Simulation summary

Calculations on an In–vacancy defect pair (In_Hf–Va_O) in monoclinic HfO2 (P21/c, #14) (on the O site with 3 Hf neighbours at a mean 2.08 Å, net spin 0 μB at charge -1 and 1 μB at charge -2) with HSE06 + one-dimensional multiphonon theory (remark: such values missed their lab check badly, and real capture can be far faster) yield a direct MPE electron capture cross section at 300 K (initial charge -1) of 2e-18 cm², a direct MPE electron capture cross section at 150 K (initial charge -1) of 1.3e-19 cm², a direct MPE electron capture cross section at 450 K (initial charge -1) of 7.9e-18 cm², an electron trapping coefficient at 300 K via direct multiphonon emission, trap charge state -1 prior to capture of 1.9e-11 cm³/s and an activation energy of the electron capture cross-section near 300 K, charge state -1 of 0.10 eV.
With HISS + one-dimensional multiphonon theory with HSE06 coupling, we obtain for a Si–vacancy defect pair (Si_N–Va_N) in β-Si3N4 (on the N site with 3 Si neighbours at a mean 1.73 Å and the N site with 3 Si neighbours at a mean 1.74 Å, net spin 1 μB at charge +3 and 0 μB at charge +2) (remark: the pair isn't bound at some charges; the repulsion is overstated; such values missed their lab check badly, and real capture can be far faster) a direct multiphonon-emission cross section for valence-band hole capture at 300 K, q = +2 of 3.2e-22 cm².
Calculations on a N interstitial defect in low quartz (SiO2) (net spin 1 μB at charge 0 and 0 μB at charge -1) with r2SCAN + one-dimensional multiphonon theory with HSE06 coupling (remark: depends on where the coupling is taken; such values missed their lab check badly, and real capture can be far faster) yield a direct MPE electron capture cross section at 300 K (initial charge 0) of 1e-15 cm².
With HISS + one-dimensional multiphonon theory with HSE06 coupling, we obtain for a Ca interstitial defect in Si (net spin 0 μB at charge +2 and 1 μB at charge +1) (remark: from an extrapolated curve; other routes probably dominate; such values missed their lab check badly, and real capture can be far faster) a direct MPE electron capture cross section at 300 K (initial charge +2) of 6.4e-17 cm².